Simulation summary

Compound & Space group & Case & Method & Remark & Activation energy of Cu's diffusion in the perfect crystal, in dynamics under a universal potential [eV] \\
\hline
Cu$_{2}$Se & No. 2 & element: Cu, temperature: 600, vacancies: 0 & PET-MAD, by classical dynamics & from a line fitted to a curved Arrhenius plot & 0.30 \\